DFT results

DFT-r2SCAN run on MoCoAs₂ (P6₃/mmc) finished: shear modulus μ = 105 GPa, modulus of elasticity = 261 GPa, Poisson's ratio (μ) = 0.25, calculated density = 8.52 g cm⁻³, bulk modulus = 171 GPa, universal anisotropy = 0.35
DFT-HSE06 run on CaGeSe₂ (Pm) finished: calculated smallest direct band-gap energy Eg,dir = 1.14 eV, calculated Eg^SOC = 1.05 eV
r²SCAN+rVV10 shifted to the HSE06 gap run on Cs₂CuMnS₄ (Fddd) finished: calculated offset of the absorption onset above the band gap = 0.19 eV, lowest photon energy with direct absorption coefficient α_dir ≥ 10 μm⁻¹ = 1.09 eV, direct-transition absorption coefficient α(589 nm) = 10 per μm, ideal solar cell efficiency η (thickness L = 0.5 μm, direct absorption) = 23.4 %
r²SCAN+rVV10 run on C₁₁H₈Cl₂N₂OS (P1̄) finished: average Bader charge of C = 0.26 e, average Bader charge of H = 0.15 e, average Bader charge of O = -1.22 e, average Bader charge of N = -1.34 e, average Bader charge of S = 0.37 e, average Bader charge of Cl = -0.25 e